Crystal & Symmetry & Case & Theory & Average outward displacement of the defect's nearest neighbors [Å] & Largest displacement magnitude among host-lattice atoms [Å] \\
\hline
Sc6O5 & C2/m & neutral O vacancy (site 2 of 3), 33-atom cell & r2SCAN & 0.015 & 0.054 \\
V$_{2}$WTaS$_{8}$ & #187 & neutral S$_{V}$ center, 36 atoms per supercell & rVV10 & 0.140 & 0.241 \\
YSeF & #62 & neutral V$_{Se}$ center, 24 atoms per supercell & PBEsol & -0.022 & 0.223 \\
HfPd2Au & P4/mmm & neutral Hf-on-Au antisite, 32-atom cell & r2SCAN & 0.011 & 0.147 \\
GaNiRuMg & #216 & neutral Mg$_{Ga}$ center, 32 atoms per supercell & r2SCAN & 0.057 & 0.062 \\
Rh3Cu & P-6m2 & neutral Rh-on-Cu antisite, 36-atom cell & r2SCAN & 0.014 & 0.022 \\
Pt$_{3}$PdGe$_{2}$ & #26 & neutral V$_{Pt}$ center (site 3 of 3), 24 atoms per supercell & r2SCAN & -0.022 & 0.210 \\
CaBa$_{7}$ & #225 & neutral Ba$_{Ca}$ center, 32 atoms per supercell & r2SCAN & 0.109 & 0.109 \\